compound & case & method & remark & desorption energy of the etch product [eV] \\
\hline
MgF2(110) & reaction Mg(NMe3)* + 2 F* → Mg vacancy + MgF2(NMe3)(g) at a top Mg atom (originally bonded to 5 F), 1.58 nm² cell & r2SCAN+rVV10 & not checked against measurements & 6.25 \\
InF3(01-12) & reaction In(CF3COO)3* → In vacancy + In(CF3COO)3(g) at a top In atom (originally bonded to 6 F), A = 1.17 nm² per surface cell & r2SCAN+rVV10 & not checked against measurements; a state may be metastable & 4.20 \\
fluorinated monoclinic HfO2(-111), with 18.3 F per nm² & reaction Hf(NMe3)* + 4 F* → Hf vacancy + HfF4(NMe3)(g) at a top Hf atom (originally bonded to 6 F; already out on the surface, 6.3 Å from its lattice site), in a rebuilt form of the surface, 1.31 nm² cell & rev-vdW-DF2//r2SCAN+rVV10 & not checked against measurements; the surface has many rebuilt forms, and lower ones may exist; the surface is metastable, as it has a lower form & 2.53 \\
Cu2O (111) surface, no adsorbates & reaction CuCl(PMe3)2* + H* (on O) → Cu vacancy holding 1 H + CuCl(PMe3)2(g) at a top Cu atom (originally bonded to 1 O), A = 1.24 nm² per surface cell & rev-vdW-DF2//r2SCAN+rVV10 & not checked against measurements; a state may be metastable; its electronic state is in doubt & 2.71 \\
fluorinated rutile SnO2(110), with 9.3 F per nm² & reaction Sn(OiPr)4* → Sn vacancy + Sn(OiPr)4(g) at a top Sn atom (originally bonded to 5 O and 1 F), 1.29 nm² cell & r2SCAN+rVV10 & not checked against measurements; a state may be metastable; crowded by its periodic images; sensitive to the slab's thickness & 3.20 \\
six-coordinated surface site of ScF3(100) & reaction Sc(CO)* + 3 F* → Sc vacancy + ScF3(CO)(g) at a top Sc atom (originally bonded to 6 F), A = 1.62 nm² per surface cell & r2SCAN+rVV10 & not checked against measurements; a state may be metastable; includes a rearrangement of the surface; the vacancy's form may be peculiar to r2SCAN+rVV10 & 4.32 \\
NiF2(110) & reaction NiBr* + F* → Ni vacancy + NiFBr(g) at a top Ni atom (originally bonded to 5 F), 1.20 nm² cell & HSE06-D3(BJ)//r2SCAN+rVV10 & not checked against measurements; a state may be metastable & 4.46 \\
ZnF2(101) & reaction Zn(acac)2* → Zn vacancy + Zn(acac)2(g) at a top Zn atom (originally bonded to 5 F), 1.32 nm² cell & rev-vdW-DF2//r2SCAN+rVV10 & not checked against measurements; a state may be metastable & 2.67 \\